Computed values

compound & case & functional & remark & result \\
\hline
N-containing symmetric tilt CSL boundary Σ13 (320)[001] in fcc-Cu & interstitial impurity, 1.45 impurity atoms per nm² & r2SCAN + Landauer transport & this method missed its lab check on pure metals' clean boundaries; may not be converged & solute-induced increase in specific grain boundary resistance 0.234 fΩ m²; specific resistance 0.352 fΩ m²; mean probability of electron backscattering at the interface 29.1 %; Landauer G/A 0.8264 ×10¹⁵ S/m² \\
O-doped Σ19 (116)[1$\bar{1}$0] symmetric tilt grain boundary of bcc Mo & interstitial impurity, 1.63 impurity atoms per nm² & PBEsol + Landauer transport & the same calculation in r2SCAN missed its lab check on pure metals' clean boundaries; may not be converged & solute-induced increase in specific grain boundary resistance 0.091 fΩ m²; specific resistance 0.911 fΩ m²; mean probability of electron backscattering at the interface 53.7 %; Landauer G/A 0.5888 ×10¹⁵ S/m² \\
interstitial H at the (10 $\bar{6}$ $\bar{4}$ 1)/(8 $\bar{6}$ $\bar{2}$ $\bar{9}$) asymmetric grain boundary (70°) of hcp Ru & site 1 of 112, sorted from most to least stable with an ML potential, 0.99 solute atoms nm⁻² & LAK + Landauer transport & the same calculation in r2SCAN missed its lab check on pure metals' clean boundaries & solute-induced increase in specific grain boundary resistance 0.011 fΩ m²; specific resistance 0.776 fΩ m²; ⟨R⟩ for electrons impinging from the (10 $\bar{6}$ $\bar{4}$ 1) grain 52.2 %; ⟨R⟩ for electrons impinging from the (8 $\bar{6}$ $\bar{2}$ $\bar{9}$) grain 57.9 %; Landauer G/A 0.7098 ×10¹⁵ S/m² \\